First-principles data

WC gives Ba2C2Te (space group C2/m) a lowest optical phonon at the zone centre (negative if imaginary) of 69.43 cm⁻¹.
r2SCAN+rVV10 predicts that Cu2Ga2S5 (space group P-3m1) (on the lattice of Mn2Ga2S5) has a lowest optical phonon at the zone centre (negative if imaginary) of -82.00 cm⁻¹.
PET-OMAD-S (machine-learned potential) predicts that Ta6Cu3Ag (space group Amm2) has a lowest optical phonon at the zone centre (negative if imaginary) of 46.76 cm⁻¹.
PBEsol predicts that ordered Sn0.5Si0.5O2 (space group Cmmm) (at 15 GPa) has a lowest optical phonon at the zone centre (negative if imaginary) of 84.61 cm⁻¹, a mean lattice thermal conductivity at 300 K of 38.92 W/(m K) and a mean lattice thermal conductivity at 300 K with a single isotope of each element of 40.65 W/(m K).